SrRuB(0 0 1) surface in P4/nmm by RPA, on RPBE's structures -> ΔE_ads of CO at the RPA level -1.07 eV
LuSnO(1 0 3) surface in P4/nmm by r²SCAN -> surface energy per unit area 1.03 J/m^2
Li2HgSiSe4(1 1 2) surface in I-42m by r2SCAN+rVV10 -> surface energy per unit area 0.52 J/m^2
Pb11InSn4Te16 in Cm by HSEsol -> theoretical density 7.84 g/cm³, E_hull (compound itself excluded from the hull) 20 meV atom⁻¹
LiNbO3-type ZnSnO3 by HSE06 -> first-step weight loss due to O2 release 13.8 %
Ba3Co(CN)3 in P63/m by r²SCAN -> total magnetic moment per atom 0.00 μB/atom
K2Sn(OH)6 in R-3 by HSE06 -> computed lowest direct bandgap 5.71 eV, computed Eg^SOC 5.70 eV, theoretical density 3.09 g/cm³, E_hull (compound itself excluded from the hull) -33 meV atom⁻¹; vs experiment: density = 3.3 g/cm³ (given as specific gravity)
chalcopyrite MgSnAs2 in I-42d, against: GaAs by G0W0@r2SCAN -> quasi-particle gap from single-shot GW 1.36 eV
Cs8Hg7RuH8F48 in P1 by r²SCAN -> theoretical density 4.87 g/cm³, E_hull (compound itself excluded from the hull) 9 meV atom⁻¹, cohesive energy of the solid 2.84 eV atom⁻¹
Cu2MgIn2S5 in Cm, neutral Cu vacancy (V_{Cu}) by r²SCAN -> change in total cell magnetization due to one vacancy 0.04 μB
Ca2CoNi2As3 in Immm by r²SCAN -> shear modulus of elasticity 52 GPa, elastic modulus (E) 131 GPa
Co2N in Pnnm, magnesium dissolved at low concentration by r²SCAN -> enthalpy of dissolution per Mg atom -1.00 eV, enthalpy of solution of Mg at saturation 0.53 eV, volume change per Mg solute atom 4.7 Å^3